Calculated properties

According to LDA on r²SCAN+rVV10 geometries, a ferroelectric Pca2_1 Hf0.5Zr0.5O2(111) film sandwiched between Ru(0001) electrodes under short-circuit conditions (6 cation planes thick, ordered alloy, hcp Ru strained to fit the film, abrupt single-domain model, polarization counted from cubic fluorite, with Sn in place of all the outermost cations at its top interface, polarized away from the top interface) (remark: not checked against measurements; the film became distorted at an interface) has a normal component of the electric field within the film (negative if directed against the polarisation) of -2.6 MV/cm.

According to HSE06 on r²SCAN geometries, an O atom (bonded to 4 In at 2.15 to 2.33 Å) in In2O3 in the amorphous phase (undefected host, quenched structure no. 5) (remark: such values missed their lab check; a learned potential made the glass) has a ¹⁷O NMR quadrupolar coupling parameter C_Q of -2.18 MHz.

According to r²SCAN+rVV10 on rescaled r²SCAN geometries, a F interstitial (F_i) in Re (No. 194) (HF and H2 partial pressures of 1 bar each, compound formation neglected) (remark: not checked against measurements) has a common logarithm of the equilibrium F-to-host atom ratio in solid solution at 100 °C of -65.9, a common logarithm of the equilibrium F-to-host atom ratio in solid solution at 400 °C of -38.7 and a common logarithm of the equilibrium F-to-host atom ratio in solid solution at 800 °C of -26.0.

At the RPBE//rev-vdW-DF2 level, SiF2I2 adsorbed on the Si-terminated HfSi(210) surface (b < c < a) (remark: the same calculation in rev-vdW-DF2 missed its lab check; an adsorbate has partly split) shows an E_ads (negative if bound) of -0.67 eV and an energy of formation from HF(g), SiH4(g), HI(g) and H2(g) of -4.04 eV.

According to r²SCAN on r²SCAN+rVV10 geometries, a surface O atom (bonded to Si, and to Ga of the adsorbate; 0.3 Å below the adsorbate-free surface's top heavy atom) beside the adsorbed product of the step O-GaMe2* + O3 → O-GaMe(OOOMe)* (earlier: GaMe3 binds at O-H and loses Me as CH4) on α-cristobalite SiO2(101) with 4.9 single silanols per nm² (coverage 0.61 per nm²) (remark: the product may have lower forms) has an O Bader charge (ground state) of -1.49 e and an atoms-in-molecules (AIM) charge on O with the core vacancy present and its charge counted of -0.83 e.

According to LAK on r²SCAN geometries, an In atom (neighbours O at 2.06, 2.11, 2.17, 2.18, 2.36 and 2.39 Å; nearest metal Ga at 3.16 Å; 2.43 Å from the defect) at interstitial H (charge +1; as a hydroxyl; nearest metals In at 2.4 Å, In at 2.4 Å, In at 3.0 Å, Ga at 3.1 Å and Ga at 3.1 Å) in amorphous In-Ga-O with In:Ga = 2:1 (remark: such values missed their lab check, which had only other elements; a learned potential made the glass; the sign means little, as η is near 1) has a ¹¹⁵In C_Q of 289 MHz and an electric field gradient asymmetry parameter of 1.

According to ωB97M-V/SMD//B3LYP-D4, HF2⁻ attack on an In(OH)2(H2O)-NHIn(OH)2(H2O) cluster representing InN with In–N bond rupture in aqueous medium (with 3 extra explicit water molecules and 1 M etchant, route where the new group first attaches to the metal) (remark: this method missed its lab check; the change with temperature is unreliable; the metal has fewer neighbors than in many solids, so may react far more easily than its film; the metal may hold too few waters; ωB97M-V's barriers on metals are below measured ones; forms with a further bridge, which can be much lower, were left out) has a largest free energy barrier at 80 °C measured from the reactants or any preceding minimum of 60.4 kJ mol⁻¹ and a log₁₀(k_TST/s⁻¹) per bond (80 °C, [etchant] = 1 M) of 3.9.

At the G0W0@ωB97X-D3(BJ)//ωB97X-D3(BJ) level, gaseous SiH3(iBu) (name: isobutylsilane) shows an ionisation energy of occupied level 7, counted from the highest, degenerate levels grouped of 14.6 eV, an ionisation energy of occupied level 8, counted from the highest, degenerate levels grouped of 15.2 eV, an ionisation energy of occupied level 9, counted from the highest, degenerate levels grouped of 15.9 eV, an ionisation energy of occupied level 10, counted from the highest, degenerate levels grouped of 17.6 eV and an ionisation energy of occupied level 11, counted from the highest, degenerate levels grouped of 19.0 eV.

At the LAK with a full core hole on r²SCAN geometries level, the mean spectrum of 8 random O atoms in amorphous In-Ga-O with In:Ga = 1:2 (quenched sample no. 2, free of defects, convolved with a 1 eV broadening function, energies calibrated on the observed peak of ZnO) (remark: not checked against measurements; a learned potential made the glass) shows an O K-edge XANES peak cross-section (only peak) of 0.89 Mb.

At the r²SCAN+rVV10 level, the reaction O-H* + SiMe3(NHSiMe3) → O-SiMe3* + SiMe3(NH2) (first ligand exchange) on hydroxylated monoclinic HfO2(-111), with 2.3 terminal OH and 2.3 bridging OH per nm² (1.31 nm² cell) (remark: a more strongly bound state lies off this path) shows a ZPE contribution to the adsorption energy of the precursor state before reaction of 0.03 eV.

At the r²SCAN+rVV10 on rev-vdW-DF2 geometries level, an ordered monolayer of the carboxylic acid C11H5F17O2 (R-COOH → RCOO* + ½ H2, R = 1H,1H,2H,2H-perfluorodecyl) on bare Nb(110) (2.61 molecules per nm², 1 per cell) (remark: not checked against measurements) shows a WF of the uncoated surface of 4.68 eV.

At the rev-vdW-DF2//r²SCAN+rVV10 level, the reaction Zn(CH3)2(g) + H* → ZnCH3* + CH4(g) (exchange with a surface group; the molecule's C atom bonds to the surface group's H atom, and the rest of the molecule stays on the surface) at a surface P atom on H-covered 2×2 InP(001) surface (a single H on every dimer, surface cell of 1.39 nm²) (remark: not checked against measurements) shows an E_TS − E(separated reactants) of 0.49 eV.

According to RPBE on r²SCAN geometries, amorphous Ti35Al15N50 with one Ti atom replaced by Y (site-averaged) (remark: not checked against measurements; a learned potential made the glass; other atoms move most in some hops; some hops end in hardly any well; only 1 site gave a value; sites were chosen for an easy hop of the host's atom) has a ΔQ relative to Ti self-diffusion (ΔE_m − E_b, vacancy mechanism, E_b > 0 for attraction) of -1.17 eV.

According to HSE06 ΔSCF on r²SCAN geometries, the Nb–vacancy complex (NbZr–VO) in baddeleyite (ZrO2) (charge +1, on the O site with 3 Zr at 2.05 to 2.16 Å, atom: Nb with 6 O at 1.90 to 2.31 Å, part of the defect) (remark: such values missed their lab check, which had only other elements) has a Nb 3d BE shift referenced to the niobium-on-zirconium defect with charge +1 of -1.97 eV.

According to rev-vdW-DF2, a PtSe2 monolayer on a polar CuGaP2Se6 monolayer ((√3×√3)R30° on (1×1), polar layer strained to fit, with PtSe2 on its Cu-free face and its dipole pointing away from that face) (remark: not checked against measurements) has a change in electrostatic potential from the vacuum below to the vacuum above of -0.448 V.

According to TASK on r²SCAN geometries, GaN (P63mc) with Y on 6.25% of the Ga sites (2.7×10²¹ cm⁻³) (periodic array of neutral dopants, at the undoped r2SCAN lattice, no spin-orbit coupling) (remark: not checked against measurements) has a relative conduction band velocity at E_F assuming one electron per dopant (doped over undoped, with the dopant-array band-folding correction) of 0.98, a fraction of spectral weight remaining in the unfolded conduction band at the one-electron-per-dopant filling level of 89 %, a projection of the conduction band onto Y atoms at the Fermi energy for one electron per dopant atom of 2.7 % and a contribution of the replaced host atom to the conduction band before doping, at the Fermi level for one electron per dopant of 2.3 %.

According to a collision-limit estimate on PBE0-D3(BJ), the gas-phase reaction Ti(OMe)3(OEt) → Ti(OMe)3 + OEt (remark: not checked against measurements) has an upper-limit estimate of log10(k_∞ / s⁻¹) at T = 200 °C of -20.7, an upper-limit estimate of log10(k_∞ / s⁻¹) at T = 300 °C of -13.5 and an upper-limit estimate of log10(k_∞ / s⁻¹) at T = 400 °C of -8.4.

At the ωB97M-V/SMD//B3LYP-D4 level, the aqueous Si–Ge oxidation reaction between H2SO5 and the SiH3–GeH3 molecular cluster model of SiGe (one-step oxidation mechanism, with 3 additional explicit waters, etchant as a preformed complex at 1 M) (remark: this method missed its lab check) shows an electronic energy of the entrance-channel complex relative to the separated-reactant asymptote of -18.2 kJ mol⁻¹, an electronic energy of the transition state relative to the separated reactants (Si-O forms, Ge-O forms, Si-Ge breaks, O-O breaks and 2 H transfers) of 90.0 kJ/mol and a relative electronic energy of the product complex (separated reactants set to zero) of -474.2 kJ mol⁻¹.

According to DD-PBE0 on r²SCAN geometries, an extra Ga atom in amorphous La2O3 (charge +1, Fermi level at mid-gap, mean over cells' lowest sites) (remark: not checked against measurements; a learned potential made the glass; the glass settled further in some cells; charge or spin leaves the guest in some cells; this method may prefer other sites) has a solution energy relative to an isolated Ga atom of -2.97 eV.

According to r²SCAN with HSE06 band edges, a substitutional Pd impurity at the Al site (PdAl) in yttrium aluminum nitride (YAl3N4) (No. 8) (ordered alloy, 2a site coordinated by 4 N at an average distance of 1.95 Å, under the growth conditions most favorable for this defect, Δμ_Pd = -0.22 eV and Δμ_Al = -2.23 eV relative to the elemental phases) (remark: the host itself is unstable; the chemical potentials are unsure; not checked against measurements) has a formation energy with the Fermi level at midgap of 3.91 eV.

According to B2GP-PLYP-D3(BJ)//ωB97X-D3(BJ), the gas-phase dissociative electron attachment e⁻ + CrO2(OiPr)2 → CrO(OiPr)2 + O⁻ (remark: not checked against measurements; the double hybrid and the other functionals disagree; spin-contaminated) has a 0 K thermochemical threshold energy of 5.04 eV.

According to CCSD(T)//ωB97X-D3(BJ), the gas-phase ion-pair formation e⁻ + Y(iPr)Cl2 → YCl2⁻ + iPr⁺ + e⁻ (remark: not checked against measurements) has a 0 K thermochemical threshold energy of 8.43 eV.

At the r²SCAN+rVV10 level, polar o-HfO2 with 6.25% of the cations replaced by Ba and 3.12% of the O sites left vacant as compensation (coherent with the (001) plane of the polar phase at 0% biaxial strain, in its own most stable orientation, one SQS supercell (Hf30Ba2O62)) (remark: not checked against measurements) shows a total energy relative to the ferroelectric orthorhombic (Pca2_1) film of 0.0 meV per formula unit.

At the DD-r²SCAN level, the S–vacancy complex (SO–VGa) in β-Ga2O3 (No. 12) (CN(Ga site) = 4 O at 1.84 Å on average, CN(O site) = 3 Ga at 1.87 Å on average, total moment 0 μ_B in the +1 charge state and 1 μ_B in the 0 charge state) (remark: one charge is never the lowest (negative U); the same atoms are lower as another defect; a lower electronic state was found; it has rearranged away from the named sites; such values missed their lab check) shows a lattice relaxation energy in charge state +1, starting from the relaxed structure of charge state 0 of 2.89 eV, a S_HR in charge state +1, from the geometry of charge state 0 of 40, an effective mode energy in charge state +1, one-dimensional +1/0 configuration coordinate of 71 meV and an effective mode energy in charge state 0, one-dimensional +1/0 configuration coordinate of 39 meV.